Simulation summary

At the BEEF-vdW level, CaS3 in P-42_1m, no. 113 shows an elastic constant C11 of 53.89 GPa, an elastic constant C12 of 64.29 GPa, an elastic constant C13 of 12.05 GPa, an elastic constant C33 of 54.37 GPa, an elastic constant C44 of 7.49 GPa and a highest zone-centre vibration of the computed cell of 445.9 cm⁻¹. At the DFT-HSE06 level, Sc2InGa3N6 in Pm, no. 6 shows a lattice constant a of 5.362 Å, a lattice constant b of 3.108 Å, a lattice constant c of 7.582 Å, a density of 6.543 g/cm³, a mean distance to the nearest neighbour of 2.136 Å and a β of the conventional cell of 90.07 °. At the DFT-r2SCAN level, Al2BAs3 in P3m1, no. 156 (+3% biaxial strain in the (0001) plane, other dimensions held) shows a mean distance to the nearest neighbour of 2.308 Å, a shortest distance from As to its first shell of neighbours of 2.088 Å and a longest distance from As to its first shell of neighbours of 2.484 Å. In the lab, ZrGeO4 (I41/a) shows a bulk modulus of 238 GPa. According to DFT-PBEsol, ZrGeO4 in I4_1/amd, no. 141 has a bulk modulus of 205 GPa. According to SevenNet-l3i5 (machine-learned potential), YInTe2 in R-3m, no. 166 has a volume of 35.6 Å³ per atom. At the DFT-PBEsol level, ordered BaEuIn0.5Ga1.5Al2 in I4mm, no. 107 shows a bulk modulus of 35 GPa. At the MACE-MPA-0 (machine-learned potential) level, NaLi2AcP2 in P-3m1 (-4.5% biaxial strain in the (0001) plane) shows an energy relative to the unstrained cell of 29.31 meV/atom and a mean in-plane stress, positive in tension of -5.155 GPa. At the HISS level, TaRh2B4 in Immm, no. 71 (+1.5% uniaxial strain along [001], other dimensions held) shows a theoretical band gap of 0.00 eV. According to WC, Rh2ZnSi in P4/mmm, no. 123 has a density of states within about 0.2 eV of the Fermi level of 0.363 states/eV per atom and a mean Fermi velocity of 5.173 10⁵ m/s. At the LAK level, WPtCd in P4/nmm, no. 129 (+3% biaxial strain in the (001) plane, other dimensions held) shows a density of states within about 0.2 eV of the Fermi level of 0.522 states/eV per atom. At the DFT-HSE06 level, IrNiCu in I4mm, no. 107 (at 2.5 GPa) shows a volume of 12.2 Å³ per atom. In the lab, ZnO (F-43m) shows a band gap of 3.27 eV (zinc blende). At the DFT-r2SCAN level, ZnO in F-43m, no. 216 shows a theoretical band gap of 1.12 eV.